DFT results

At the r²SCAN+U level, As2BaCrO8 (No. 12) shows a vibrational Helmholtz free energy at 50 K of 73 meV per atom, a vibrational Helmholtz free energy at 100 K of 71 meV per atom, a vibrational Helmholtz free energy at 200 K of 61 meV per atom, a vibrational Helmholtz free energy at 298 K of 44 meV per atom, a vibrational Helmholtz free energy at 600 K of -44 meV per atom and a vibrational Helmholtz free energy at 1000 K of -214 meV per atom.
At the r2SCAN level, Cs3F9Rh2 (No. 194) shows a vibrational Helmholtz free energy at 50 K of 42 meV per atom, a vibrational Helmholtz free energy at 100 K of 37 meV per atom, a vibrational Helmholtz free energy at 200 K of 18 meV per atom, a vibrational Helmholtz free energy at 298 K of -12 meV per atom, a vibrational Helmholtz free energy at 600 K of -141 meV per atom and a vibrational Helmholtz free energy at 1000 K of -371 meV per atom.
At the r²SCAN+rVV10 level, Cs2Pt3S4 (No. 69) shows a vibrational Helmholtz free energy at 50 K of 31 meV per atom, a vibrational Helmholtz free energy at 100 K of 25 meV per atom, a vibrational Helmholtz free energy at 200 K of 2 meV per atom, a vibrational Helmholtz free energy at 298 K of -32 meV per atom, a vibrational Helmholtz free energy at 600 K of -178 meV per atom and a vibrational Helmholtz free energy at 1000 K of -431 meV per atom.
At the r2SCAN level, Cu2GaLaO7Sr2 (No. 46) shows a vibrational Helmholtz free energy at 50 K of 53 meV per atom, a vibrational Helmholtz free energy at 100 K of 51 meV per atom, a vibrational Helmholtz free energy at 200 K of 39 meV per atom, a vibrational Helmholtz free energy at 298 K of 18 meV per atom, a vibrational Helmholtz free energy at 600 K of -83 meV per atom and a vibrational Helmholtz free energy at 1000 K of -275 meV per atom.